Simulation summary

According to rev-vdW-DF2, a single W adatom on bare WC(0001), ending in W (remark: the same calculation in r2SCAN+rVV10 missed its lab check on barriers) has an adatom migration barrier for hopping in the most favorable direction of 0.542 eV.
According to r²SCAN+rVV10, a single Mo atom adsorbed on a pseudomorphic Rh bilayer on Cu(111) (remark: not checked against measurements; the search for paths was incomplete; the adatom is metastable, as it's lower once it enters or rearranges the surface; it may sink or react before it hops; a saddle lies slightly off the traced path; a lower route may have been missed; the adatom is partly embedded, or the surface buckles under it; probably depends on the cell's size; the slab's magnetism may be an artefact; the added element's arrangement is assumed) has an adatom migration barrier for hopping in the most favorable direction of 0.437 eV and a ΔE$_{hop}$, second easiest direction of 0.790 eV.
According to HSE06//r²SCAN+rVV10, a single Ag adatom on bare InAs(110) (remark: the same calculation in r2SCAN+rVV10 missed its lab check on barriers) has an adatom migration barrier for hopping in the most favorable direction of 0.256 eV and a ΔE$_{hop}$, second easiest direction of 0.676 eV.
At the RPBE level, an isolated molybdenum adatom on the (111) surface of gold subjected to 3% tensile biaxial strain (remark: not checked against measurements; a lower route may have been missed; a lower site may have been missed; the adatom is metastable, as it's lower once it enters or rearranges the surface; functionals disagree on its spin) shows an adatom migration barrier for hopping in the most favorable direction of 0.673 eV and an exchange diffusion barrier with a surface atom of 0.028 eV.
According to RPBE, a single Mo atom adsorbed on Al(111) at a biaxial strain of −3% (remark: not checked against measurements; the adatom is metastable, as it's lower once it enters or rearranges the surface; functionals disagree on its spin) has an adatom migration barrier for hopping in the most favorable direction of 0.315 eV and an exchange diffusion barrier with a surface atom of 0.748 eV.
According to r²SCAN+rVV10, a single Ni adatom on Ti(0001) under 1.5% of biaxial compression (remark: not checked against measurements) has an adatom migration barrier for hopping in the most favorable direction of 0.110 eV.
At the r²SCAN+rVV10 level, a single Co atom adsorbed on a pseudomorphic Ru bilayer on Ir(111) (remark: not checked against measurements; the added element's arrangement is assumed) shows an adatom migration barrier for hopping in the most favorable direction of 0.253 eV.
At the RPBE level, a single H adatom on bare CoSi2(111), ending in a Si-Co-Si trilayer (remark: the same calculation in r2SCAN+rVV10 missed its lab check on barriers) shows an adatom migration barrier for hopping in the most favorable direction of 0.531 eV.